Calculations on AlOF (space group R3m) with r2SCAN+D4 yield a density ρ of 3.39 g/cc and a ΔE vs. competing phases of 105 meV per atom. With r2SCAN+rVV10, we obtain for NiMnO3 (space group P212121) a maximum local magnetic moment of 2.38 μB and a μ0M of 0.00 T. As measured, NiMnO3 (R-3) has an ordered moment of 2.2 μB (for Mn, neutron diffraction). As measured, NiMnO3 (ilmenite, R-3) has a saturation magnetisation of 0.126 T (298 K). Calculations on Mg2SiSe4 (space group Pmn21) with HSEsol yield a heat of formation of -1.01 eV/atom. With r2SCAN+rVV10, we obtain for HgBaSiTe4 (space group I-4) a calculated E_gap of 0.58 eV. With r2SCAN+rVV10, we obtain for arsenopyrite-type FeAsTe (remark: the crystal is unstable) a negative of the reaction energy for O2 uptake of 6.26 eV per molecule. With r²SCAN, we obtain for Bi2WO6 (space group Fmm2) a magnetization M of 0.00 Bohr magnetons per atom. Calculations on Tl5RhGd (space group P4/mmm) with r²SCAN yield a magnetization M of 0.00 Bohr magnetons per atom. With r2SCAN+rVV10, we obtain for Y2TcO4 (space group Cmce) a heat of formation of -3.01 eV/atom. Calculations on VP2O7 (space group P21/c) with r2SCAN+U (remark: the magnetic order is undecided) yield a magnetization M of 0.10 Bohr magnetons per atom. Calculations on Cr2Cs2Se3 (space group P21/m) with PBE yield a maximum local magnetic moment of 3.03 μB, a μ0M of 0.00 T and an energy of the lowest non-ferromagnetic order relative to the ferromagnetic state of -269 meV per magnetic atom. Calculations on NaVO2 (space group I41/a) with r2SCAN+U yield a density ρ of 4.26 g/cc and a ΔE vs. competing phases of 31 meV per atom. Calculations on TiAlFeO5 (space group Cmc21) with r2SCAN+U yield a magnetization M of 0.00 Bohr magnetons per atom. Calculations on KCuTe (space group P63/mmc) with r²SCAN yield an optical dielectric constant calculated with r2SCAN of 6.53. Calculations on CuBr-IV with r2SCAN+rVV10 yield a magnetization M of 0.00 Bohr magnetons per atom. With r2SCAN+U, we obtain for CrGaO3 (space group C2/m) a maximum local magnetic moment of 2.45 μB, a μ0M of 0.00 T and an energy of the lowest non-ferromagnetic order relative to the ferromagnetic state of -1.6 meV per magnetic atom. With HSE06, we obtain for Nb2Tl5S4Br9 (space group Immm) a calculated E_gap of 2.60 eV.